{"compound": "CaMgTe2", "space_group": "P4/mmm", "method": "TM", "ΔH_mix relative to CaTe (Fm3̄m) and MgTe (Fm3̄m) [meV per atom]": 57.88}